{"compound": "CeOTe", "space_group": "P3m1", "system": "+1.6% biaxial strain in the (11-20) plane", "method": "DFT (PBE)", "volume [Å³/atom]": 26}